r2SCAN meta-GGA gives Au2TiAl in Fm-3m (remark: not checked against measurements; the lattice has imaginary phonons at 295 K in one or more functionals) a Fermi surface area (both spin channels included) of 22.9 Å⁻², an average Fermi velocity of 5.84 ×10⁵ m/s and a density of states at the Fermi level of 0.420 states/(eV atom). r2SCAN meta-GGA gives S at the (11-24)[1-100] symmetric tilt grain boundary in hcp Ru (most stable interstitial site, one solute atom per 0.65 nm²) (remark: this method missed its lab check) a segregation energy relative to a substitutional site in bulk Ru (negative = favorable segregation) of -2.37 eV. r2SCAN with HSE06 band edges gives a substitutional silicon impurity at the zirconium site in orthorhombic zirconium(IV) oxide in Pca2_1 (using elemental reference phases for the atomic chemical potentials) (remark: not checked against measurements) a formation energy with the Fermi level at midgap of 4.61 eV and a q minimizing the formation energy E_f(q) at EF = Eg/2 above the VBM of 0.00 e. r2SCAN+rVV10 predicts that intralayer Si interstitial in free-standing monolayer 2H-MoSe2 (remark: the same atoms are lower as another defect; not checked against measurements) has a formation energy when neutral (from diamond-structure Si) of 3.21 eV. r2SCAN + Boltzmann transport predicts that B2 MgAu (remark: this method missed its lab check) has an EMFP at 295 K (ρλ product / phonon-limited resistivity) of 15.3 nm and a current-weighted electron mean free path at 295 K of 16.4 nm. DFT-LDA predicts that orthorhombic antipolar ZrO2 (space group No. 61, Pbca) containing strontium on 3.12% of its cation sites and charge-balancing oxygen vacancies on 1.56% of its O sites (εxx = εyy = 0% referred to the polar phase's (111) plane, this phase's own lowest-energy orientation, one SQS realization, Zr31SrO63) (remark: not checked against measurements) has an energy referenced to the polar Pca21 film of -11.3 meV per formula unit. r2SCAN on r2SCAN+rVV10 geometries predicts that a surface Nb atom (bonded to 10 Nb; level with the surface's top heavy atom; one of 16 alike) of adsorbate-free Nb(110) has a net Bader charge of the niobium atom in the ground state of -0.10 e and a Nb Bader charge (core-hole state, incl. hole charge) of -0.64 e. a collision-limit estimate on PBE0-D3(BJ) with Lindemann falloff predicts that the gas-phase reaction Ru(CH2CHCH2)2(cod) → Ru(CH2CHCH2)(cod) + CH2CHCH2 (cod: 1,5-cyclooctadiene) (remark: not checked against measurements) has a common logarithm of an upper bound to k in s⁻¹ at 300 °C, N2 bath gas at 100 Pa of 0.9. PBE0-D3(BJ)//ωB97X-D3(BJ) predicts that the gas-phase dissociation SbH(NHMe)2 → SbH(NHMe) + NHMe (remark: not checked against measurements) has a bond dissociation energy (BDE) at 0 K of 2.32 eV. scalar-relativistic r2SCAN gives the nickel–tin neutral-atom pair in isolation (lowest-energy state found, ratio of the interatomic potential to the unscreened nuclear repulsion) (remark: not checked against measurements) a screening function at r = 2.2 Å of -0.000260. HSE06 on r2SCAN geometries gives an extra Al atom in amorphous SnO2 (charge +3, mean over cells) (remark: not checked against measurements; a learned potential made the glass; a lower path may be missing) an effective migration barrier over 10 Å, measured from the lowest site of 3.00 eV. PBE0-D3(BJ) gives the gas-phase reaction ZnCl(NiPr2) → ZnCl(NHiPr) + propene (remark: not checked against measurements) a molar enthalpy of reaction, Δ_rH_m, at 298 K of 85.3 kJ mol⁻¹ and a molar reaction entropy Δ_rS_m at 298 K and 1 bar of 183 J/(mol K).